DFT results

a-In–Ga–Zn–O with cation ratio In:Ga:Zn = 2:1:3, Zn atom (bonded to 4 O; 3.89 Å from the defect) at an O vacancy (charge +2; the missing O was bonded to 2 In and 1 Zn; nearest metals Zn at 2.3 Å, In at 2.3 Å, In at 2.8 Å, In at 3.1 Å and In at 3.2 Å); LAK on r2SCAN geometries (remark: such values missed their lab check; a learned potential made the glass); ⁶⁷Zn NQCC (C_Q): 9.9 MHz
Zn-decorated bcc Mo Σ11(332)[11̄0] symmetric tilt GB, GB solute coverage = 1.07 atoms nm⁻²; RPBE (remark: the same calculation in r2SCAN missed its lab check); min. E_seg, E(most stable segregation site) − E(most stable site in bulk Mo): -0.48 eV
gas-phase protolysis Rh(EtCp)(chd) + HI → Rh(chd)I + EtCpH, EtCpH: 1-ethylcyclopentadiene, chd: 1,3-cyclohexadiene; ωB97X-D3(BJ); interatomic distance R(Rh-I) of the newly created bond in the first product: 2.54 Å; Mayer bond order of the first product's new rhodium–iodine bond: 0.95; first product's Hirshfeld charge on rhodium: 0.26 e; length of the newly formed H–C bond in the second product: 1.11 Å; Mayer bond order between the newly bonded H and C atoms in the second product: 0.92
O vacancy in the vicinity of the a-SiO₂/a-Y₂O₃ interface, depth 1.3 Å in a-Y₂O₃ from interface 1, site with 4 Y bonds, Fermi level at the a-Y₂O₃ valence-band maximum, referenced to O₂ molecules; HSE06 (remark: one site in one model; not checked against measurements); E^f (q = +1): 2.47 eV; E^f (q = 0): 6.66 eV